LDA predicts that SnCN<sub>2</sub>H<sub>5</sub>IBr<sub>2</sub> in Pm, no. 6 (remark: doubtful: the cell and its end members may not have kept one structure) has a mixing energy relative to SnCN<sub>2</sub>H<sub>5</sub>I<sub>3</sub> and SnCN<sub>2</sub>H<sub>5</sub>Br<sub>3</sub> in the Amm2 structure of 8.437 meV/atom.
PBEsol+D3 predicts that SnCN<sub>2</sub>H<sub>5</sub>I<sub>2</sub>Br in Pm, no. 6 (remark: doubtful: the cell and its end members may not have kept one structure) has a mixing energy relative to SnCN<sub>2</sub>H<sub>5</sub>I<sub>3</sub> and SnCN<sub>2</sub>H<sub>5</sub>Br<sub>3</sub> in the Amm2 structure of -3.438 meV/atom.